H interstitial near the o-HfO2(100)/a-SiO2 interface, 1.9 Å into the amorphous SiO2 from interface 1, bonded to 1 O at charge +1, bonded to 1 Si at charge -1
functional: r2SCAN
remark: one site in one model; a metastable level in HSE06; the H stays a proton, with its electrons on the stack's own atoms; the same calculation in HSE06 missed its lab check
E_t − E_V (+1/0, o-HfO2): 4.89 eV